First-principles data

uncovered Ir(111) surface, reaction CoCp2 → Co(C5H5)* + C5H5* (dissociative adsorption), 1.02 nm² cell / rev-vdW-DF2//r2SCAN+rVV10 (remark: not checked against measurements; its electronic state is in doubt) / energy of the product relative to the separated reactants: -3.61 eV